compound	case	functional	remark	length of the newly formed C-Zn bond in the product [Å]
fluorinated wz-ZnO(10-10), 11.9 F nm⁻²	ligand transfer F* + Zn(CH3)2 → CH3* + ZnF(CH3), which hands CH3 to a top Zn atom (originally bonded to 4 F and 1 O), 1.34 nm² cell	r²SCAN+rVV10	other bonds change too; the surface is metastable, as it has a lower form	1.95